1. amorphous-phase InGaZnO$_{4}$, O atom (neighbours Ga at 1.93 Å (which has 5 O), Zn at 1.95 Å (4 O), In at 2.13 Å (6 O), Zn at 2.27 Å (5 O); 2.52 Å from the defect) at interstitial H (charge 0; as H on metal; nearest metals Zn at 1.8 Å, Ga at 2.5 Å, Ga at 2.6 Å, Ga at 2.8 Å and Zn at 2.9 Å): DFT-r2SCAN (remark: a learned potential made the glass; the structure isn't a minimum in HSE06; this form is never the stable one in HSE06) isotropic hyperfine interaction constant of the ¹⁷O nucleus -32.5 MHz, smallest-magnitude ¹⁷O A-tensor principal component -18.5 MHz, ¹⁷O hyperfine tensor eigenvalue of second-largest magnitude -18.9 MHz, ¹⁷O HFC tensor principal value of greatest magnitude -59.9 MHz